Relaxed structures from a DFT study of Mo on Si's site at the C core of the 90° Shockley partial in SiC (F-43m)

They can include metastable forms and reference structures, such as a clean host or a free molecule. Learned potentials proposed many of the starting structures, and made any amorphous part.

The defect in the dipole's cell (C288MoSi287, net moment 2 μB), relaxed in r2SCAN:
576
Lattice="15.0888 -15.1411 0.0158 16.9147 15.1411 -0.0209 0 0 12.3218" pbc="T T T"
C 8.438 -7.866 0.009
C 13.829 -7.879 0.006
Si 15.612 -7.252 0.005
C 15.646 -5.362 0.005
C 20.928 -5.382 0.007
Si 22.7 -4.788 0.023
Si 6.601 -4.692 0.01
Si 17.432 -4.735 0.003
C 22.751 -2.902 0.026
C 27.846 -2.91 0.008
C 6.525 -2.802 0.005
C 17.534 -2.846 0.001
Si 2.877 -2.196 0.01
Si 14.031 -2.196 0.002
C 2.62 -0.309 0.031
C 14.289 -0.313 0.003
Si 0.818 0.321 0.002
Si 6.053 0.362 0.016
C 16.271 2.211 -0.002
Si 18.071 2.842 -0.006
Si 12.822 2.899 0
C 18.15 4.733 0.001
C 23.544 4.68 0.029
C 12.867 4.765 0.006
Si 25.351 5.346 0.001
Si 14.629 5.378 0.003
Si 19.947 5.354 0.005
C 9.342 7.243 -0.003
C 14.636 7.256 0.006
C 19.966 7.253 0.003
Si 11.105 7.853 0.02
Si 16.401 7.888 0
Si 21.756 7.888 0.007
C 11.082 9.717 0.049
C 16.365 9.774 -0.005
C 21.731 9.79 -0.004
Si 12.827 10.358 0.007
Si 18.129 10.409 -0.008
C 18.033 12.298 -0.016
Si 10.913 0.502 0.138
Si 23.494 2.751 0.059
Si 24.521 -2.323 0.172
C 25.046 -0.492 0.611
Si 8.814 0.506 1.166
C 26.591 -0.462 1.303
C 9.41 -2.73 1.448
C 13.07 -12.936 1.543
Si 14.83 -12.295 1.548
C 14.746 -10.405 1.548
C 20.035 -10.367 1.53
Si 16.513 -9.771 1.547
C 11.141 -7.872 1.546
C 16.494 -7.884 1.545
C 21.779 -7.881 1.538
Si 18.264 -7.252 1.544
Si 12.936 -7.246 1.547
C 18.29 -5.371 1.544
C 7.549 -5.293 1.547
C 12.97 -5.346 1.547
Si 20.063 -4.759 1.546
Si 9.367 -4.658 1.508
Si 14.773 -4.727 1.546
C 20.138 -2.878 1.541
C 14.877 -2.835 1.548
Si 11.337 -2.15 1.527
Si 16.692 -2.205 1.54
C 22.131 -0.408 1.492
C 16.928 -0.319 1.527
Si 18.749 0.309 1.499
Si 30.184 0.311 1.507
C 3.267 2.229 1.532
C 13.644 2.22 1.541
C 18.947 2.197 1.529
C 8.45 2.32 1.466
Mo 26.204 2.633 1.51
Si 20.776 2.802 1.536
Si 4.988 2.904 1.516
Si 10.2 2.948 1.525
Si 15.421 2.85 1.541
C 15.494 4.737 1.543
C 20.842 4.708 1.544
C 10.221 4.796 1.538
C 26.252 4.751 1.541
Si 6.7 5.402 1.508
Si 11.99 5.382 1.545
Si 17.273 5.368 1.541
C 17.29 7.259 1.541
C 22.667 7.252 1.55
Si 13.748 7.874 1.547
Si 19.071 7.891 1.541
C 13.715 9.751 1.548
C 19.042 9.787 1.536
Si 15.465 10.393 1.536
Si 20.822 10.431 1.535
C 15.375 12.278 1.523
Si 17.113 12.929 1.522
C 16.894 14.821 1.517
Si 11.144 -9.789 1.552
Si 23.549 -7.293 1.551
Si 7.544 -7.226 1.559
C 23.544 -5.444 1.56
Si 25.293 -4.834 1.626
C 3.826 -2.813 1.555
Si 21.908 -2.287 1.555
Si 26.965 -2.317 1.555
Si 5.611 -2.143 1.568
C 5.339 -0.256 1.613
C 11.754 -0.299 1.589
Si 3.485 0.343 1.563
Si 13.497 0.329 1.559
Si 22.651 5.327 1.569
C 11.99 7.245 1.557
C 25.264 -2.987 1.718
C 24.194 2.04 1.661
Si 23.858 0.196 1.87
C 9.091 -0.276 2.893
Si 8.601 -2.103 3.021
C 29.293 -0.341 3.01
Si 21.317 0.261 3.026
Si 27.431 0.257 2.982
Si 7.581 2.948 3.014
C 7.582 4.802 3.042
C 15.726 -12.926 3.089
Si 17.473 -12.286 3.092
C 12.063 -10.416 3.089
C 17.401 -10.402 3.087
Si 13.844 -9.777 3.087
Si 19.154 -9.761 3.081
C 8.438 -7.869 3.103
C 13.829 -7.883 3.086
C 19.134 -7.889 3.083
Si 15.612 -7.255 3.085
Si 20.897 -7.275 3.081
Si 10.238 -7.226 3.083
C 15.646 -5.365 3.084
C 20.903 -5.419 3.086
C 10.257 -5.299 3.071
Si 22.669 -4.849 3.093
Si 12.081 -4.702 3.087
Si 17.431 -4.736 3.084
Si 6.652 -4.635 3.094
C 22.671 -3.024 3.091
C 27.85 -2.898 3.1
C 12.163 -2.803 3.096
C 17.53 -2.849 3.081
C 6.646 -2.667 3.091
Si 2.869 -2.198 3.088
Si 14.022 -2.19 3.091
Si 19.318 -2.228 3.079
C 2.628 -0.307 3.086
C 14.292 -0.307 3.112
C 19.529 -0.34 3.06
Si 0.829 0.323 3.07
Si 10.863 0.348 3.091
Si 16.098 0.323 3.087
C 27.319 2.141 3.15
C 11.014 2.238 3.06
C 16.278 2.211 3.079
C 21.614 2.152 3.112
C 5.826 2.352 3.068
Si 18.077 2.84 3.076
Si 29.071 2.828 3.07
Si 12.788 2.855 3.076
C 12.846 4.736 3.084
C 18.156 4.734 3.08
C 23.541 4.678 3.131
Si 25.351 5.343 3.092
Si 9.344 5.4 3.074
Si 14.618 5.364 3.082
Si 19.953 5.358 3.084
C 14.629 7.245 3.085
C 9.34 7.253 3.083
C 19.976 7.264 3.08
Si 11.108 7.848 3.102
Si 16.397 7.882 3.081
Si 21.771 7.905 3.085
C 11.092 9.701 3.13
C 16.361 9.769 3.077
C 21.763 9.83 3.075
Si 12.827 10.361 3.093
Si 18.126 10.406 3.073
C 18.028 12.295 3.064
Si 14.471 12.913 3.055
Si 6.016 0.502 3.215
Si 23.48 2.749 3.204
Si 24.351 -2.351 3.272
C 23.83 -0.522 3.735
Si 8.108 0.511 4.251
C 22.292 -0.507 4.408
C 26.73 -0.389 4.549
C 8.44 2.321 4.549
C 13.065 -12.937 4.63
Si 14.827 -12.298 4.631
C 14.743 -10.408 4.629
C 20.033 -10.364 4.63
Si 11.154 -9.779 4.628
Si 16.511 -9.773 4.627
C 11.142 -7.871 4.622
C 16.492 -7.886 4.626
C 21.78 -7.881 4.621
Si 18.261 -7.255 4.623
Si 23.548 -7.284 4.638
Si 7.541 -7.224 4.64
Si 12.937 -7.247 4.624
C 12.972 -5.351 4.622
C 18.287 -5.376 4.624
C 23.545 -5.43 4.646
C 7.548 -5.295 4.635
Si 20.06 -4.769 4.624
Si 9.364 -4.661 4.623
Si 14.775 -4.729 4.624
C 20.131 -2.895 4.622
C 3.809 -2.832 4.623
C 14.883 -2.841 4.625
C 9.402 -2.733 4.619
Si 21.901 -2.333 4.614
Si 26.958 -2.277 4.633
Si 16.694 -2.205 4.622
Si 5.576 -2.144 4.628
C 16.931 -0.32 4.623
Si 3.423 0.335 4.646
Si 13.433 0.34 4.648
Si 18.73 0.314 4.607
Si 30.165 0.31 4.572
C 3.26 2.229 4.622
C 13.633 2.222 4.622
C 18.931 2.204 4.624
Si 15.418 2.847 4.619
Si 20.752 2.82 4.632
Si 4.984 2.91 4.62
Si 10.195 2.902 4.598
C 15.491 4.735 4.622
C 20.834 4.721 4.63
C 26.281 4.718 4.625
C 10.217 4.768 4.609
Si 6.702 5.4 4.594
Si 11.984 5.371 4.626
Si 17.272 5.365 4.62
C 11.988 7.237 4.638
C 17.289 7.255 4.62
C 22.663 7.26 4.632
Si 13.748 7.868 4.627
Si 19.069 7.886 4.62
C 13.717 9.743 4.627
C 19.037 9.78 4.613
Si 15.464 10.396 4.615
Si 20.816 10.422 4.614
C 15.373 12.285 4.602
Si 17.114 12.931 4.601
C 16.896 14.823 4.584
Si 25.301 -4.828 4.685
C 25.277 -2.978 4.741
Si 11.294 -2.153 4.651
C 5.166 -0.282 4.681
C 11.573 -0.268 4.695
C 24.554 2.141 4.74
Si 26.342 2.818 4.653
Si 22.644 5.342 4.65
Si 24.983 0.257 4.948
C 7.827 -0.283 5.96
Si 8.32 -2.137 6.093
C 19.628 -0.339 6.104
C 29.363 -0.339 6.123
Si 21.507 0.258 6.051
Si 27.567 0.263 6.08
C 21.683 2.158 6.14
C 5.879 2.256 6.144
Si 7.591 2.935 6.102
C 7.581 4.79 6.128
Si 9.346 5.387 6.148
C 18.033 12.298 6.145
Si 14.472 12.907 6.142
C 15.722 -12.927 6.172
Si 17.468 -12.284 6.173
C 12.058 -10.415 6.17
C 17.401 -10.397 6.168
Si 13.842 -9.778 6.169
Si 19.153 -9.742 6.163
C 8.442 -7.877 6.179
C 13.826 -7.883 6.167
C 19.14 -7.869 6.164
Si 15.61 -7.254 6.167
Si 20.909 -7.255 6.162
Si 10.242 -7.239 6.164
C 15.645 -5.363 6.166
C 20.928 -5.382 6.167
C 10.272 -5.327 6.151
Si 22.7 -4.788 6.184
Si 6.6 -4.691 6.173
Si 12.09 -4.714 6.162
Si 17.432 -4.734 6.165
C 22.752 -2.902 6.186
C 27.847 -2.918 6.168
C 6.525 -2.801 6.167
C 12.193 -2.823 6.162
C 17.536 -2.845 6.163
Si 2.877 -2.195 6.171
Si 14.031 -2.197 6.164
Si 19.334 -2.222 6.154
C 2.62 -0.308 6.193
C 14.289 -0.314 6.165
Si 0.817 0.322 6.165
Si 16.086 0.323 6.154
Si 6.053 0.362 6.177
C 16.27 2.212 6.162
C 27.271 2.158 6.173
C 11.07 2.347 6.154
Si 18.069 2.843 6.16
Si 23.54 2.757 6.229
Si 29.051 2.83 6.153
Si 12.822 2.899 6.161
C 18.15 4.734 6.163
C 23.548 4.684 6.191
C 12.866 4.765 6.167
Si 25.351 5.336 6.167
Si 14.628 5.379 6.164
Si 19.947 5.356 6.168
C 9.342 7.242 6.159
C 14.636 7.256 6.167
C 19.965 7.254 6.164
Si 11.105 7.852 6.181
Si 16.4 7.888 6.161
Si 21.755 7.889 6.168
C 11.082 9.714 6.209
C 16.364 9.775 6.156
C 21.731 9.791 6.157
Si 12.828 10.354 6.166
Si 18.129 10.409 6.153
Si 24.521 -2.324 6.332
Si 10.912 0.502 6.299
C 25.054 -0.5 6.765
Si 8.813 0.506 7.327
C 26.59 -0.496 7.473
C 9.409 -2.731 7.609
C 8.45 2.32 7.627
C 13.061 -12.936 7.703
Si 14.823 -12.296 7.709
C 14.744 -10.406 7.708
C 20.036 -10.367 7.691
Si 11.134 -9.804 7.712
Si 16.511 -9.771 7.708
C 11.132 -7.886 7.707
C 16.494 -7.884 7.706
C 21.778 -7.882 7.699
Si 12.932 -7.253 7.708
Si 18.264 -7.251 7.705
Si 23.548 -7.294 7.711
Si 7.544 -7.228 7.72
C 12.966 -5.352 7.708
C 18.293 -5.369 7.705
C 23.543 -5.446 7.721
C 7.549 -5.295 7.708
Si 20.067 -4.754 7.707
Si 9.367 -4.66 7.669
Si 14.772 -4.729 7.707
C 20.148 -2.869 7.702
C 3.826 -2.813 7.715
C 14.877 -2.836 7.709
Si 21.923 -2.273 7.716
Si 26.965 -2.331 7.714
Si 11.336 -2.151 7.688
Si 16.694 -2.204 7.701
Si 5.611 -2.143 7.728
C 22.169 -0.382 7.652
C 16.931 -0.318 7.688
Si 3.486 0.344 7.723
Si 13.496 0.329 7.72
Si 18.756 0.311 7.661
Si 30.177 0.311 7.669
C 3.271 2.229 7.692
C 13.643 2.22 7.703
C 18.955 2.2 7.691
Si 26.271 2.729 7.708
Si 20.791 2.805 7.696
Si 4.99 2.905 7.676
Si 10.2 2.947 7.686
Si 15.419 2.851 7.702
C 15.493 4.738 7.704
C 20.844 4.71 7.705
C 26.245 4.668 7.7
C 10.221 4.796 7.699
Si 22.652 5.33 7.729
Si 6.701 5.402 7.668
Si 11.989 5.381 7.706
Si 17.272 5.369 7.702
C 11.99 7.244 7.718
C 17.29 7.26 7.702
C 22.666 7.254 7.711
Si 13.748 7.873 7.708
Si 19.07 7.892 7.702
C 13.715 9.749 7.709
C 19.041 9.787 7.696
Si 15.464 10.395 7.697
Si 20.821 10.432 7.696
C 15.372 12.281 7.683
Si 17.111 12.93 7.683
C 16.891 14.821 7.678
Si 25.292 -4.838 7.787
C 5.34 -0.256 7.773
C 11.754 -0.299 7.75
C 24.382 2.108 7.82
C 25.263 -2.995 7.877
Si 23.918 0.232 8.031
C 9.091 -0.276 9.054
Si 27.401 0.261 9.117
C 15.731 -12.926 9.243
Si 17.476 -12.285 9.25
C 12.055 -10.423 9.249
C 17.402 -10.401 9.247
Si 13.84 -9.782 9.248
Si 19.155 -9.76 9.241
C 13.826 -7.887 9.247
C 19.135 -7.887 9.243
Si 15.61 -7.256 9.246
Si 20.898 -7.274 9.241
Si 10.238 -7.23 9.245
C 15.646 -5.366 9.245
C 20.905 -5.416 9.246
C 10.257 -5.301 9.232
Si 12.081 -4.703 9.248
Si 17.432 -4.735 9.244
C 17.533 -2.848 9.242
Si 2.869 -2.198 9.248
Si 19.324 -2.224 9.239
Si 8.6 -2.103 9.182
C 2.629 -0.307 9.246
C 19.542 -0.335 9.218
C 29.281 -0.337 9.169
Si 0.831 0.323 9.228
Si 16.098 0.324 9.246
Si 21.337 0.268 9.181
C 11.014 2.238 9.221
C 16.278 2.212 9.238
C 27.249 2.161 9.206
C 5.827 2.352 9.229
Si 18.078 2.841 9.233
Si 29.043 2.818 9.216
Si 7.581 2.948 9.175
Si 12.787 2.855 9.238
C 12.846 4.736 9.245
C 18.156 4.736 9.239
C 7.583 4.802 9.203
Si 25.353 5.332 9.247
Si 9.344 5.4 9.235
Si 14.617 5.364 9.244
Si 19.953 5.359 9.243
C 14.629 7.246 9.247
C 9.34 7.253 9.244
C 19.975 7.265 9.241
Si 16.396 7.882 9.242
Si 21.77 7.906 9.246
C 16.361 9.769 9.237
C 21.762 9.83 9.236
Si 18.125 10.406 9.234
C 18.028 12.295 9.224
Si 14.467 12.915 9.215
C 8.442 -7.881 9.256
Si 22.67 -4.846 9.253
Si 6.652 -4.634 9.253
C 22.675 -3.02 9.251
C 27.85 -2.906 9.261
C 12.163 -2.805 9.257
C 6.646 -2.667 9.252
Si 14.022 -2.191 9.251
C 14.292 -0.307 9.272
Si 10.863 0.347 9.252
C 21.654 2.157 9.259
Si 23.532 2.761 9.349
C 23.546 4.684 9.291
Si 11.108 7.847 9.264
C 11.091 9.7 9.291
Si 12.828 10.357 9.255
Si 24.355 -2.347 9.43
Si 6.017 0.502 9.376
C 23.84 -0.512 9.896
Si 8.108 0.511 10.412
C 22.298 -0.503 10.568
C 26.727 -0.395 10.696
Si 30.169 0.308 10.724
C 8.44 2.321 10.711
C 16.899 14.822 10.741
C 13.075 -12.938 10.765
Si 14.832 -12.298 10.779
C 14.744 -10.407 10.788
C 20.034 -10.363 10.791
Si 11.156 -9.779 10.791
Si 16.511 -9.772 10.787
C 11.142 -7.871 10.784
C 16.493 -7.886 10.786
C 21.78 -7.88 10.782
Si 18.262 -7.254 10.783
Si 23.548 -7.284 10.799
Si 7.541 -7.224 10.795
Si 12.938 -7.247 10.786
C 12.972 -5.351 10.783
C 18.288 -5.375 10.785
C 23.544 -5.43 10.806
C 7.548 -5.295 10.791
Si 20.061 -4.767 10.785
Si 25.3 -4.828 10.846
Si 9.364 -4.661 10.783
Si 14.775 -4.729 10.785
C 20.133 -2.894 10.783
C 3.809 -2.832 10.783
C 14.883 -2.84 10.785
C 9.402 -2.733 10.78
Si 21.904 -2.33 10.774
Si 26.957 -2.278 10.787
Si 11.294 -2.153 10.812
Si 16.694 -2.205 10.782
Si 5.576 -2.144 10.789
C 5.166 -0.282 10.842
C 16.932 -0.319 10.781
Si 3.423 0.335 10.806
Si 13.432 0.341 10.808
Si 18.732 0.314 10.762
C 3.261 2.229 10.781
C 13.633 2.222 10.782
C 18.935 2.204 10.775
Si 15.418 2.847 10.778
Si 20.756 2.819 10.776
Si 26.356 2.813 10.773
Si 4.984 2.91 10.78
Si 10.195 2.902 10.759
C 15.491 4.735 10.783
C 20.835 4.72 10.787
C 26.284 4.716 10.78
C 10.217 4.768 10.77
Si 22.644 5.342 10.811
Si 6.702 5.4 10.754
Si 11.984 5.371 10.788
Si 17.273 5.365 10.781
C 11.988 7.237 10.8
C 17.289 7.256 10.781
C 22.663 7.261 10.79
Si 13.748 7.868 10.789
Si 19.069 7.886 10.781
C 13.717 9.744 10.79
C 19.037 9.78 10.774
Si 15.464 10.395 10.775
Si 20.816 10.422 10.774
C 15.373 12.283 10.76
Si 17.114 12.93 10.761
C 25.275 -2.977 10.903
C 11.573 -0.268 10.855
C 24.565 2.143 10.917
Si 24.987 0.258 11.119
C 7.827 -0.283 12.122
Si 27.599 0.243 12.205
Si 21.492 0.252 12.21
C 27.372 2.118 12.205
C 15.72 -12.927 12.328
Si 17.467 -12.284 12.332
C 12.067 -10.41 12.33
C 17.401 -10.397 12.328
Si 13.846 -9.774 12.33
Si 19.153 -9.742 12.323
C 19.14 -7.869 12.324
Si 20.909 -7.255 12.323
Si 10.243 -7.236 12.325
C 10.272 -5.324 12.311
Si 12.091 -4.713 12.323
C 12.194 -2.822 12.322
Si 19.33 -2.224 12.314
Si 8.32 -2.137 12.254
C 29.381 -0.351 12.28
C 19.619 -0.341 12.263
Si 16.087 0.323 12.313
C 21.653 2.153 12.289
C 5.878 2.257 12.305
C 11.071 2.347 12.315
Si 29.092 2.834 12.294
Si 7.59 2.935 12.263
C 7.581 4.79 12.289
Si 9.346 5.388 12.309
Si 14.479 12.902 12.301
